Calculated properties

[MS-B86bl] Fe3Ge (Pm-3m, #221), bismuth replacing iron, 8.33% Bi doping: DOS near E_F (about ±0.4 eV) = 0.628 states/eV per atom, DOS spin polarization near E_F = -23.60 %, total spin moment m_s of the cell = 27.85 μB, maximum spin magnetic moment on a single atom = 2.651 μB